Computed values

* BaSrLaRuO₆ (R3, rhombohedral): rSCAN (remark: not the ground state; doubtful: it includes the strain energy of another functional's geometry) energy of mixing from Ba2LaRuO6 and Sr2LaRuO6 in the R-3 structure 8.219 meV/atom